Simulation summary

Sr₃Ni (space group P6₃22, #182) was studied in DFT (r2SCAN), where its bulk modulus K equals 18 GPa.

MnFe₄Co₆Ge (space group Imm2, #44) was studied in PET-OMat-S (machine-learned potential), where its bulk modulus K equals 174 GPa.

Within DFT (r2SCAN), WGaSe₄ (space group C2/m, #12) is found to have a bulk modulus K of 57 GPa.

CsRb2Ag3As2 (space group R-3m) was studied in DFT (r2SCAN), where its bulk modulus K equals 23 GPa.